Calculated properties

Formula & Space group & System & Functional & Remark & Result \\
\hline
LaScO3 & P2_1/m, No. 11 & (001) slab, d_slab = 19.2 Å & PBEsol & - & specific surface energy 0.6 J/m2 \\
Ba2Sr2Zn & I4/mmm, No. 139 & - & HSE06 & - & near-Fermi-level density of states (DOS, window half-width ≈ 0.4 eV) 0.965 states/eV per atom \\
HSbS2 & P-1 & neutral Sb-on-S antisite (next to 1 H), 32-atom cell, from the pure elements & HSE06+D3(BJ) & doubtful: it includes the strain energy of another functional's geometry & formation enthalpy 2.2 eV \\
IrCuAl2 & Fm-3m, No. 225 & neutral Al monovacancy (V_Al), 32-atom supercell, elemental reference states & PET-OMat-S (machine-learned potential) & - & formation enthalpy 1.6 eV \\
Ti2In2N & R-3m, No. 166 & - & HSE06 & doubtful: it includes the strain energy of another functional's geometry & formation energy from the elements -0.9 eV per atom \\
ZrNi2Cu & I4/mmm, No. 139 & neutral Zr monovacancy (V_Zr), 32-atom simulation cell & r2SCAN & - & mean radial shift ⟨Δr⟩ of the defect's first neighbours (negative if inward) -0.103 angstrom; maximum host-atom displacement Δr_max 0.114 angstrom \\
Ba3NiN2O & P4/mmm, No. 123 & neutral O monovacancy (V_O), 28-atom supercell, elemental reference states & r²SCAN+rVV10 & - & formation enthalpy 6.0 eV \\
ZrSSe & P3m1, No. 156 & As substitutional on Se (As_Se) (site 4 of 4), dopant: As, 8.33% & mBEEF & - & computed HOMO-LUMO gap 0.000 eV \\